Calculated properties

With SevenNet-0+D3(BJ) (machine-learned potential), we obtain for Sb4Se3SI4 (Pm) a formation energy referenced to the Pnma phases of SbSeI and SbSI of 2.040 meV/atom.
Calculations on Sb$_{4}$SeS$_{3}$I$_{4}$ (Pm) with LDA (remark: doubtful: it includes the strain energy of another functional's geometry) yield a formation energy referenced to the Pnma phases of SbSeI and SbSI of 1.791 meV/atom.